We ran r²SCAN+rVV10 on an unbroken, regular In-O bond in the vicinity of the a-SiO₂-on-a-InGaZnO₄ interface (model no. 2) (0.4 Å into the amorphous SiO2 from interface 1, total charge 0, reaction: among the atoms of In-O + HCl, a step that breaks In-O, In-O and In-O and forms In-O, In-O, In-Cl and Zn-O) (remark: one path at one site in one model; an end point may not be fully relaxed; may include a change elsewhere in the stack; not checked against measurements) and found that its reaction energy (final less initial state) is 0.05 eV.

When an unsaturated bond on a Si atom bonded to three other Si atoms, close to the interface of HfO₂ on Si(001) (0.7 Å into the Si from interface 2, the lower (001) face of Si against HfO2, total charge 0, reaction: Si• + NH3 → Si-NH2 + H) is calculated with HISS (remark: one path at one site in one model; the released atom ends up bonded, not free; not checked against measurements), the reaction energy (final less initial state) is -0.06 eV.

When an N dangling bond (backed by two Si) near the interface of Si₃N₄ on Si(001) (1.6 Å into the amorphous Si3N4 from interface 1, total charge +1, reaction: among the atoms of N-H + H on an anion, a step that breaks Si-Si, N-H and N-H and forms Si-N, Si-H and N-H) is calculated with DFT (r2SCAN) (remark: one path at one site in one model; not checked against measurements), the reaction energy (final less initial state) is -0.58 eV.

When an N dangling bond bonded to two Si, close to the interface of Si₃N₄ on polar Al₀.₂₅Ga₀.₇₅N faces (3.3 Å into the amorphous Si3N4 from interface 2, the N face, (000-1), of Al0.25Ga0.75N against Si3N4, total charge 0, reaction: N• + H2 → N-H + H) is calculated with RPBE (remark: one path at one site in one model; the released atom ends up bonded, not free; the reactants have a lower arrangement; not checked against measurements), the reaction energy (final less initial state) is -0.97 eV.

We ran RPBE on Si DB with Si_2O backbonding near the SiO₂/Si(001) interface (1.2 Å into the Si from interface 1, total charge 0, reaction: Si• + NH3 → Si-NH2 + H) (remark: one path at one site in one model; the released atom ends up bonded, not free; an end point may not be fully relaxed; the path dips below its end; not checked against measurements) and found that its reaction energy (final less initial state) is -0.24 eV.

When a Ga dangling bond (backed by two As and one O) near the interface of Al2O3 on cation-terminated In0.5Ga0.5As(001) (0.5 Å into the In0.5Ga0.5As from interface 2, the lower cation-terminated (001) face of In0.5Ga0.5As against Al2O3, total charge 0, reaction: Ga-H + H2O → Ga-OH + H2) is calculated with DFT (r2SCAN) (remark: one path at one site in one model; an end point may not be fully relaxed; the path dips below its end; the products have a lower arrangement; not checked against measurements), the reaction energy (final less initial state) is 0.34 eV.

When unsaturated Si bond on an Si atom bonded to one Ge, one O and one Si near the interface of HfO₂/SiO₂ on Si₀.₇₅Ge₀.₂₅(001) with the in-plane lattice constant of Si (0.6 Å into the Si0.75Ge0.25 from interface 1, the upper (001) face of Si0.75Ge0.25 against SiO2, total charge 0, reaction: Si-H + HF → Si-F + H2) is calculated with HISS (remark: one path at one site in one model; not checked against measurements), the reaction energy (final less initial state) is -1.59 eV.

When a regular Ge-O bond near the interface of GeO2 on Ge(001) (1.4 Å into the amorphous GeO2 from interface 1, total charge 0, reaction: Ge-O + HF → Ge-F + H-O) is calculated with r²SCAN+rVV10 (remark: one path at one site in one model; may include a change elsewhere in the stack; the bonds that change differ from those named; the reactants have a lower arrangement; not checked against measurements), the reaction energy (final less initial state) is -0.11 eV.

We ran r²SCAN+rVV10 on Si₄O₅N₂/Si(001) interface with a nearby oxygen vacancy (4.7 Å into the amorphous Si4O5N2 from interface 1, total charge 0, reaction: among the atoms of Si-Si + a free H atom, a step that forms Si-H) (remark: one path at one site in one model; the start was held apart, and is no minimum; not checked against measurements) and found that its reaction energy (final less initial state) is -2.95 eV.

We ran DFT (r2SCAN) on an undercoordinated Ge atom (three bonds to Si, one dangling bond) near the boundary between SiO₂ and the (001) surface of relaxed Si₀.₇₅Ge₀.₂₅ (0.5 Å into the Si0.75Ge0.25 from interface 2, total charge 0, reaction: Ge• + H2 → Ge-H + H) (remark: one path at one site in one model; the end was held apart, and is no minimum; the same calculation in HSE06 missed its lab check) and found that its reaction energy (final less initial state) is 1.43 eV.

When near-interface oxygen vacancy in a-HfO₂/a-In₂O₃ (5.4 Å into the amorphous HfO2 from interface 1, total charge +2, reaction: H in the O vacancy + H on a nearby anion → the vacancy + H2) is calculated with HISS (remark: one path at one site in one model; an end point may not be fully relaxed; may include a change elsewhere in the stack; not checked against measurements), the reaction energy (final less initial state) is 1.00 eV.

We ran LC-ωPBE on Si DB with Si_2O backbonding near the Al₂O₃/Si(001) interface (0.6 Å into the Si from interface 1, the upper (001) face of Si against Al2O3, total charge 0, reaction: Si• + HCl → Si-Cl + H) (remark: one path at one site in one model; the released atom ends up bonded, not free; the products have a lower arrangement; not checked against measurements) and found that its reaction energy (final less initial state) is -0.79 eV.